DFT results

Formula, Symmetry, Case, Functional, Remark, Result
"Si0.5Ge0.5(100)-(2×1), with one H on each dimer atom, after adsorbing 4.9 HF per nm²", -, "removal of one surface atom as GeF4(g), 1.23 nm² cell", RPBE//r2SCAN+rVV10, "not checked against measurements; a rebuilt layer, which a real surface needn't reach; an upper bound; one random arrangement of the alloy", "E_removal (easiest site found, any ligands from the surface) 4.00 eV"
gaseous TiHF⁺, -, "doublet, cation of: fluorohydridotitanium", ωB97X-D3(BJ), -, "harmonic vibrational wavenumber (mode 1 of 3, in increasing order) 444 1/cm; harmonic vibrational wavenumber (mode 2 of 3, in increasing order) 859 1/cm; harmonic vibrational wavenumber (mode 3 of 3, in increasing order) 1891 1/cm"
"one gold atom on an unsupported, defect-free hexagonal bilayer of SiO2", -, "adsorbed state, relaxed", r2SCAN+rVV10, this method missed its lab check, normal distance to the central plane of the 2D layer 4.00 Å
TaNBr3 adsorbed on N-terminated ε-TaN(10-11), -, -, RPBE//rev-vdW-DF2, the same calculation in rev-vdW-DF2 missed its lab check, "energy of formation from Ta(s), HBr(g), NH3(g) and H2(g) -5.94 eV"
"gallium zinc oxide (amorphous, 1 Ga per 2 Zn)", -, "Zn atom (neighbours O at 1.95, 2.02, 2.03 and 2.06 Å; nearest metal Zn at 3.02 Å; 4.21 Å from the defect) at an O vacancy (charge +1; the missing O was bonded to 1 Ga and 2 Zn; nearest metals Ga at 1.8 Å, Zn at 2.1 Å, Zn at 2.3 Å, Zn at 3.2 Å and Ga at 3.4 Å)", LAK on r2SCAN geometries, not checked against measurements; a learned potential made the glass; it may ionize in a larger cell; the isotropic part lacks core polarization; this form is never the stable one in HSE06, isotropic HFCC of ⁶⁷Zn 34.0 MHz; principal ⁶⁷Zn hyperfine coupling constant of smallest magnitude 33.1 MHz; ⁶⁷Zn hyperfine coupling Ayy (intermediate-magnitude principal value) 33.5 MHz; largest-magnitude principal value of the ⁶⁷Zn hyperfine tensor 35.4 MHz
an isolated pair of neutral Si and Cd atoms, -, "lowest electronic state found, relative to the separate atoms", scalar-relativistic MP2, not checked against measurements, E_int at R = 1.1 Å 67.63 eV; E_int at R = 1.2 Å 43.74 eV; E_int at R = 1.3 Å 28.77 eV; E_int at R = 1.4 Å 19.08 eV; E_int at R = 1.5 Å 12.70 eV; E_int at R = 1.6 Å 8.187 eV
the gas-phase dissociation SiCl2(NEtMe) → SiCl(NEtMe) + Cl, -, -, CCSD(T)//ωB97X-D3(BJ), not checked against measurements, bond dissociation energy (BDE) at 0 K 2.61 eV
H/Si(100)-(2×1) at one H per dimer atom, -, "reaction SiH4 → SiH3* + H* (opening one of the surface's Si-Si bonds), supercell area of 1.18 nm²", HSE06-D3(BJ)//r2SCAN+rVV10, not checked against measurements, energy of the adsorbed products relative to the separated reactants -0.34 eV
Al(acac) adsorbed on Rh(211), -, acac: acetylacetonate, rev-vdW-DF2, -, "shortest Al-Rh distance (adsorbate Al, surface Rh) 2.47 Å; shortest C-Rh distance (adsorbate C, surface Rh) 2.14 Å; shortest O-Rh distance (adsorbate O, surface Rh) 2.20 Å; longest C–C bond in the adsorbed species 1.50 Å; d_max(Al-O) within the adsorbate 1.89 Å; d_max(C-O) within the adsorbate 1.36 Å"
"2H-WSe2:Nb (P63/mmc, [Nb] = 3.2×10²⁰ cm⁻³, 2% of W sites)", -, "layered bulk, neutral dopants in a periodic supercell, undoped r2SCAN+rVV10 lattice parameters, without SOC", TASK on r2SCAN+rVV10 geometries, the same calculation in HSE06 missed its lab check, "m*_opt along c (rigid-band model of the undoped host at the same hole density) 0.917 m0; optical mass m*_opt normal to c (undoped host, rigid bands, same hole concentration) 0.777 m0"
rock salt Al0.83Sc0.17N with Y on 2.08% of the cation sites, -, "stress-free, one quasi-random Al39Sc8YN48 cell", r2SCAN+rVV10, -, average Bader charge per Al atom 2.53 e; average Bader charge per Sc atom 1.89 e; average Bader charge per Y atom 1.96 e; average Bader charge per N atom -2.41 e
H_i near the interfaces of HfO2 with a SiO2 interlayer on Si(110), -, "2.7 Å into the amorphous SiO2 from interface 3, the second interface of SiO2 with HfO2, bonded to 1 O at charge +1, bonded to 2 Hf at charge -1", HSE06, one site in one model; one charge is only metastable; its depth differs with its charge; this method missed its lab check, "thermodynamic charge-state transition energy (+1/0) from the top of the silicon valence band 3.44 eV; distance of the (+1/0) trap level below EC of Si -2.31 eV; ε(+1/0) − E_VBM, a-HfO2 6.03 eV; EC − Et (+1/0, a-HfO2) -0.47 eV; ε(+1/0) − E_VBM, a-SiO2 6.86 eV; EC − Et (+1/0, a-SiO2) 0.61 eV"
isolated He⁰–Lu⁰ atom pair, -, "state: lowest found, energy reference: free atoms", scalar-relativistic Hartree-Fock, not checked against measurements, E_int at R = 1.4 Å 5.086 eV; E_int at R = 1.5 Å 3.440 eV; E_int at R = 1.6 Å 2.354 eV; E_int at R = 1.8 Å 1.181 eV; E_int at R = 2 Å 0.676 eV; E_int at R = 2.2 Å 0.437 eV
wurtzite AlN with Zn on 8.33% of the cation sites and Si on 8.33% of the cation sites, -, "(0001) film at -1% biaxial strain, one quasi-random Al40Zn4Si4N48 cell", r2SCAN+rVV10, -, average Born effective charge of N perpendicular to the c axis -2.53 e; mean BEC of N along c -2.68 e
2H-WSe2, -, "(N_Se–v_Se) defect complex, 2H polytype, at the measured lattice, charge +1, atom: N with 3 W at 1.95 Å, part of the defect", r2SCAN ΔSCF, such values missed their lab check, "N 1s core-level binding energy shift relative to substitutional N on the Se site in charge state -1 2.26 eV; initial-state component of the N 1s XPS chemical shift, referenced to nitrogen substituting for selenium in the -1 charge state 2.06 eV; core-hole screening contribution to the N 1s binding-energy shift with respect to substitutional N_Se with charge -1 0.20 eV"
zircon-type HfSiO4, -, "C_i, at the chemical-potential limit giving the lowest formation energy, Δμ(C) = 0 eV (elemental reference)", r2SCAN with HSE06 band edges, a lower state may be missing; not checked against measurements, energy of formation for net charge +3 with the electron chemical potential at the VBM -2.41 eV; energy of formation for net charge +2 with the electron chemical potential at the VBM 0.41 eV; energy of formation for net charge +1 with the electron chemical potential at the VBM 4.05 eV; energy of formation for net charge 0 with the electron chemical potential at the VBM 7.06 eV; energy of formation for net charge -1 with the electron chemical potential at the VBM 11.13 eV; energy of formation for net charge -2 with the electron chemical potential at the VBM 15.82 eV
ferroelectric LiNbO3, "R3c, #161", B_Li, HSE06, a further charge may be stable, most positive stable charge state 2 e; lower end of the stable charge-state range 0.00 e
AsH3 on the bare tungsten (110) surface, -, "coverage 0.88 per nm², reacted: split into As (on W) and 3 × H (on W), 3 As-H bonds opened", vdW-DF2, the same calculation in r2SCAN+rVV10 missed its lab check; other products may be lower, reactive adsorption energy E_ads vs. gas-phase adsorbate (more negative = stronger binding) -3.96 eV
"Ge–Sn hydrolysis (cluster: GeH3-SnH3, model for: GeSn, reagent and solvent: water)", -, "+3 explicit H2O, pure H2O, direct, no adduct", DLPNO-CCSD(T)/CBS//B3LYP-D4 plus ωB97M-V/SMD solvation, this method missed its lab check; the change with temperature is unreliable, log10(k_Eyring/s⁻¹) per bond at 80 °C in pure water -10.2; log10(k_Eyring/s⁻¹) per bond at 160 °C in pure water -7.1
gaseous AsMe2(SMe), -, name: (methanethiolato)dimethylarsine, PBE0-D3(BJ)//ωB97X-D3(BJ), not checked against measurements, vertical IE 8.27 eV; adiabatic ionization energy 7.77 eV
Br⁻ production by DEA to gas-phase SF5Br with SF5 as the neutral fragment, -, -, B2GP-PLYP-D3(BJ)//ωB97X-D3(BJ), not checked against measurements, thermodynamic threshold energy at 0 K -1.46 eV
gas-phase electron-impact dissociative ionization e + GeBr3I → GeBr2I⁺ + Br + 2e, -, -, B2GP-PLYP-D3(BJ)//ωB97X-D3(BJ), not checked against measurements, thermodynamic threshold energy at 0 K 10.88 eV
clean (10-10)-oriented AlN surface, -, "reacted HCl (split into Cl (on Al) and H (on N)), surface coverage 1.08 nm⁻²", r2SCAN on r2SCAN+rVV10 geometries, other products may be lower, adsorbate-induced vacuum level shift relative to the adsorbate-free surface 0.58 eV
"ZrO2, polar orthorhombic phase (Pca21)", -, "(011) film, +1% biaxial strain, single domain, axis 1 = long axis, axis 3 ∥ P (fluorite reference)", r2SCAN+rVV10, not checked against measurements, stiffness matrix element C44 87 GPa; stiffness matrix element C55 82 GPa; stiffness matrix element C66 120 GPa